DFT results

HSE06 predicts that Ti_W defect in a free-standing 2H-WSe$_{2}$ monolayer (remark: such sites, shapes and spins missed their lab check) has a Bader charge on Ti (q = -1) of 1.59 e, a total spin magnetisation (q = -2) of 0.0 μB, a d$_{NN}$(Ti–Se), q = -2 of 2.52 angstrom and a Bader charge on Ti (q = -2) of 1.58 e.
r2SCAN predicts that a Ti$_{Si}$ center in GeSi$_{3}$ (space group P-4m2) (an ordered alloy, on the 2g site with 2 Si + 2 Ge neighbours at a mean 2.38 Å) (remark: may be far off, from a poor partition) has a titanium Bader net charge at a total defect charge of 0 of 1.31 e.
r²SCAN+rVV10 predicts that a top Ti atom (originally bonded to 5 O) carrying 3 HCOO (the surface has 3 H on its O atoms) on TiO$_{2}$ (rutile, P4₂/mnm, clean (110) surface) (1.15 nm² cell) (remark: a state may be metastable; sensitive to the slab's thickness) has an atoms-in-molecules (AIM) Bader charge of Ti of 2.36 e, a total Bader charge of the ligands of -1.99 e, an outward movement of the Ti atom of 1.64 angstrom, a shortest surface bond of the Ti atom of 1.89 angstrom and a number of bonds anchoring the titanium atom to the surface that remain of 3.
r2SCAN predicts that a Ti$_{Cu}$ center in cuprite Cu$_{2}$O (remark: this charge state isn't settled) has a titanium Bader net charge at a total defect charge of +1 of 1.65 e.